ZnNi4Y2Si3 (space group P-4m2) by r²SCAN -> formation enthalpy -0.76 eV atom⁻¹
rock-salt lanthanum monoselenide by r²SCAN -> intermediate-to-maximum principal plasma frequency ratio 1, integrated solar absorptance A_sol of an optically flat surface 44 %, daylight transmittance at a film thickness of 200 nm 0.00 %, plasmonic figure of merit −ε′/ε″ at 555 nm 0.00, R at 555 nm 29 %, reflectance contrast between polarisations at 555 nm 0 points
ordered CdTe0.8S0.2 (space group I-4) by HSE -> computed minimum vertical gap between the valence and conduction bands 1.53 eV
La2Ca3SrSb2O12 (space group P1) by PBEsol, on the structure from r2SCANh, of the electrons alone, at long wavelengths -> refractive index calculated with the PBEsol functional 2.034, PBEsol birefringence 0.028
Ga4HgAs4Se (space group Imm2), temperature: 600, bands: hse06, carriers: electrons, doping: 19 by strained cells' stresses (r2SCAN+rVV10) -> AMSET input longitudinal modulus 119 GPa
Sc3BiTe2 (space group Immm) by r2SCAN+rVV10 -> density 6.45 g/cm³, energy above the lowest-energy combination of other phases 49 meV atom⁻¹, atomization energy per atom 4.52 eV atom⁻¹, DOS at the Fermi level 0.62 per eV per atom
BaMg2O3 (space group Immm), temperature: 300 by HSE -> κ_L,c (300 K, BTE, HSE06) 7.37 W m⁻¹ K⁻¹
NbI2Cl2 (space group Immm) by perturbation theory (r2SCAN) -> ε_inf specified in the AMSET settings 5.9
Ga2ZnGeN4 (space group I-42m) by r²SCAN -> formation enthalpy -0.49 eV atom⁻¹
S12A7 (space group P1) by HSE -> total magnetic moment per atom 0.00 μB per atom
calcium metaborate (space group Pbcn) by Meep, on r2SCAN+rVV10 with the gap of HSE06 -> zone efficiency of a planar lens at 532 nm 11.3 %
GeMoO4 (space group I4_1md) by HSE -> computed minimum vertical gap between the valence and conduction bands 1.10 eV, density 6.25 g/cm³
W2Ba3O9 (space group R-3c), (01-12) slab by r²SCAN -> IP 6.31 eV
NbBa2O4 (space group I4/mmm) by r2SCAN, with independent particles -> imaginary part of the film's refractive index at 193 nm 0.77, n (film, λ = 193 nm) 2.02
manganese aluminate (space group Imma) by r²SCAN -> computed minimum vertical gap between the valence and conduction bands 1.69 eV
GaCuTeS (space group I2_12_12_1) by HSEsol -> high-frequency dielectric constant 8.11, min ω_opt(Γ) 61 cm⁻¹, top of the phonon spectrum at Γ with the LO–TO correction applied 343 cm⁻¹